DFT results

Formula  Symmetry  Method  net magnetization [μ_B/atom]
Pd2Ge  Pnma, orthorhombic  r²SCAN  0.00